Simulation summary

single Mo atom adsorbed on the Au(111) surface at a biaxial tensile strain of 3% by r2SCAN+rVV10 (remark: functionals disagree on its spin) => energy in the hcp hollow less that in the fcc hollow 0.016 eV